Calculated properties

Q: What does PBEsol give for RuMo [P-6m2]?
A: The theoretical density is 11.43 g/cc, the average nearest-neighbor distance is 2.711 Å, the a is 2.740 Å, the lattice parameter c is 4.403 Å and the average distance from the Mo site to its 12 nearest neighbors is 2.726 Å.

Q: What does PBEsol give for Sc2Si [P63/mmc]?
A: The theoretical density is 3.542 g/cc, the average nearest-neighbor distance is 2.774 Å, the a is 4.679 Å, the lattice parameter c is 5.835 Å and the average distance from the Si site to its 11 nearest neighbors is 2.942 Å.

Experimentally, Cs2SnBr6 (Fm-3m) has a = 10.77 Å (K2PtCl6 type).
Q: What does r2SCAN give for vacancy-ordered double perovskite cesium hexabromostannate?
A: The theoretical density is 4.336 g/cc, the average nearest-neighbor distance is 2.909 Å, the a is 10.98 Å and the average distance from the Sn site to its 6 nearest neighbors is 2.630 Å.

Task: estimate the r2SCAN result for NaAsCO [R3m].
Answer: theoretical density 1.769 g/cc, average nearest-neighbor distance 1.764 Å, a 5.065 Å, lattice parameter c 15.96 Å and first-shell ⟨d⟩ at the As site 1.758 Å

Q: What does PBEsol give for WTiGe<sub>2</sub>Si<sub>2</sub> [P4mm]?
A: The theoretical density is 8.336 g/cc, the average nearest-neighbor distance is 2.658 Å, the a is 3.243 Å, the lattice parameter c is 8.202 Å and the average distance from the Ti site to its 10 nearest neighbors is 2.692 Å.

Task: estimate the PBEsol result for Ru<sub>3</sub>Al [Pm-3n].
Answer: theoretical density 9.982 g/cc, average nearest-neighbor distance 2.465 Å, a 4.789 Å and average distance from the Ru site to its 14 nearest neighbors 2.783 Å

Task: estimate the PBEsol result for Ga3AlP4 [P-4m2].
Answer: theoretical density 3.703 g/cc, average nearest-neighbor distance 2.357 Å, a 3.851 Å, lattice parameter c 10.89 Å and average distance from the Ga site to its 4 nearest neighbors 2.357 Å

Task: estimate the PBEsol result for ZnHg<sub>3</sub>Se<sub>4</sub> [P-43m].
Answer: theoretical density 7.498 g/cc, average nearest-neighbor distance 2.535 Å, a 6.016 Å, avg. distance from Zn to its 4 NNs 2.462 Å and avg. distance from Hg to its 4 NNs 2.656 Å